First-principles data

According to DFT-r2SCAN, MgCrFe2B4 (Pmmm) has a volume of 9.1 Å³/atom.
According to r2SCAN+rVV10, FeZrTe2 (Pmna) has a volume of 25.6 Å³/atom.
At the r2SCAN+U level, TiYbF6 (No. 2) shows a volume of 16.4 Å³/atom.
According to DFT-r2SCAN, Cu4Zn3Ga (P4/mmm) has a volume of 12.6 Å³/atom.